First-principles data

alpha-Al2O3 (R-3c), C on O's site next to N on O's site
functional: hybrid DFT (HSE06)
Eb for C_O× + N_O× ⇌ (C_O–N_O)× (energy cost of separating the pair): 2.22 eV

α-quartz SiO2 (P3221, trigonal), F_i-Hf_Si pair
functional: PBE0
remark: the host may rearrange around Hf_Si–F_i(0); Hf_Si–F_i can rearrange into a lower defect; F_i can rearrange into a lower defect
Eb for Hf_Si× + F_i× ⇌ (Hf_Si–F_i)× (energy cost of separating the pair): 0.81 eV

monoclinic HfO2 (P21/c, monoclinic), Ba_Hf-Ba_Hf pair
functional: DFT (r2SCAN)
remark: Ba_Hf–Ba_Hf(-2) has rearranged away from the named sites; the host may rearrange around Ba_Hf(0)
Eb for Ba_Hf′′ + Ba_Hf× ⇌ (Ba_Hf–Ba_Hf)′′ (energy cost of separating the pair): 1.44 eV

beta-Ga2O3 (C2/m, monoclinic), Ga_i-Al_Ga pair
functional: PBE0
Eb for Al_Ga× + Ga_i••• ⇌ (Al_Ga–Ga_i)••• (energy cost of separating the pair): 0.10 eV
Eb for Al_Ga× + Ga_i• ⇌ (Al_Ga–Ga_i)• (energy cost of separating the pair): -0.03 eV

AlN, Mg_Al-Mg_Al pair
functional: hybrid DFT (HSE06)
Eb for Mg_Al× + Mg_Al× + h⁺ ⇌ (Mg_Al–Mg_Al)• (energy cost of separating the pair): 0.17 eV
Eb for Mg_Al× + Mg_Al× ⇌ (Mg_Al–Mg_Al)× (energy cost of separating the pair): 0.13 eV
Eb for Mg_Al′ + Mg_Al× ⇌ (Mg_Al–Mg_Al)′ (energy cost of separating the pair): 0.29 eV
Eb for Mg_Al′ + Mg_Al′ ⇌ (Mg_Al–Mg_Al)′′ (energy cost of separating the pair): -0.62 eV

hexagonal La2O3 (P-3m1), N on O's site next to Si on La's site
functional: hybrid DFT (HSE06)
remark: N_O–Si_La(+6) may not be converged; the host may rearrange around N_O(+5); N_O(+5) may not be converged
Eb for N_O••••• + Si_La• ⇌ (N_O–Si_La)•••••• (energy cost of separating the pair): 0.92 eV

diamond cubic Si (Fd-3m), Al on Si's site next to interstitial Cr
functional: DFT (r2SCAN)
Eb for Al_Si′ + Cr_i• ⇌ (Al_Si–Cr_i)× (energy cost of separating the pair): 0.61 eV

4H-SiC, O_i-Ti_Si pair
functional: hybrid DFT (HSE06)
Eb for p-type limit, EF = Ev (energy cost of separating the pair): 0.85 eV
Eb for EF = Ev + Eg/2 (energy cost of separating the pair): 1.15 eV
Eb for n-type limit, EF = Ec (energy cost of separating the pair): 0.88 eV
Eb for neutral pair from neutral constituents (energy cost of separating the pair): 1.15 eV

diamond-cubic Ge (Fd-3m), Sn on Ge's site next to interstitial F
functional: hybrid DFT (HSE06)
Eb for p-type limit, EF = Ev (energy cost of separating the pair): -0.02 eV
Eb for EF = Ev + Eg/2 (energy cost of separating the pair): 0.09 eV
Eb for n-type limit, EF = Ec (energy cost of separating the pair): 0.09 eV
Eb for neutral pair from neutral constituents (energy cost of separating the pair): 0.09 eV

monoclinic ZrO2, Si_Zr-Ca_Zr pair
functional: hybrid DFT (HSE06)
remark: the host may rearrange around Ca_Zr–Si_Zr(0); the host may rearrange around Ca_Zr(0)
Eb for Ca_Zr× + Si_Zr× ⇌ (Ca_Zr–Si_Zr)× (energy cost of separating the pair): 1.19 eV

α-quartz GeO2 (P3121), vacancy of O next to a vacancy of O
functional: hybrid DFT (HSE06)
remark: v_O–v_O(+4) may not be converged
Eb for Fermi level at the host's own trapped hole's level (energy cost of separating the pair): 0.07 eV

InGaZnO4 (P2/m), Li on Zn's site next to a vacancy of In, an ordered alloy
functional: PBE0
remark: the host may rearrange around Li_Zn–v_In(-1); Li_Zn–v_In can rearrange into a lower defect; the host may rearrange around v_In(0)
Eb for Li_Zn′ + V_In× ⇌ (Li_Zn–V_In)′ (energy cost of separating the pair): 0.53 eV

MgO (Fm-3m), F on O's site next to a vacancy of O
functional: DFT (r2SCAN)
Eb for F_O• + V_O•• ⇌ (F_O–V_O)••• (energy cost of separating the pair): -0.85 eV
Eb for F_O• + V_O• ⇌ (F_O–V_O)•• (energy cost of separating the pair): -0.44 eV
Eb for F_O• + V_O× ⇌ (F_O–V_O)• (energy cost of separating the pair): 0.04 eV

GaN, O_N-F_N pair
functional: hybrid DFT (HSE06)
Eb for p-type limit, EF = Ev (energy cost of separating the pair): -0.88 eV
Eb for EF = Ev + Eg/2 (energy cost of separating the pair): -0.88 eV
Eb for n-type limit, EF = Ec (energy cost of separating the pair): 0.41 eV
Eb for neutral pair from neutral constituents (energy cost of separating the pair): 0.41 eV

2H-WSe2, H_i-Nb_W pair
functional: hybrid DFT (HSE06)
Eb for p-type limit, EF = Ev (energy cost of separating the pair): 0.67 eV
Eb for EF = Ev + Eg/2 (energy cost of separating the pair): 0.67 eV
Eb for n-type limit, EF = Ec (energy cost of separating the pair): 0.39 eV
Eb for neutral pair from neutral constituents (energy cost of separating the pair): 1.84 eV

zircon-type ZrSiO4, V_Si-P_Si pair
functional: DFT (r2SCAN)
remark: P_Si–v_Si can rearrange into a lower defect; v_Si can rearrange into a lower defect
Eb for P_Si• + V_Si′′′′ ⇌ (P_Si–V_Si)′′′ (energy cost of separating the pair): 1.06 eV